First-principles data

Q: What does band alignment (HSE06, as a correction to r²SCAN+rVV10) give for the (110) surface of InSbO4 in P-421m, #113 (against: Si)?
A: The HSE06 conduction-band discontinuity E_c − E_c(Si) is -2.01 eV, the hole barrier height from Si (HSE06) is 3.50 eV and the lower of the electron and hole barrier heights from silicon calculated with HSE06 is -2.01 eV.

Q: What does band alignment (HSE06, as a correction to r²SCAN+rVV10) give for the (0001) surface of InSnF3 in R-3, #148 (against: Si)?
A: The HSE06 conduction-band discontinuity E_c − E_c(Si) is 1.83 eV, the hole barrier height from Si (HSE06) is -0.24 eV and the lower of the electron and hole barrier heights from silicon calculated with HSE06 is -0.24 eV.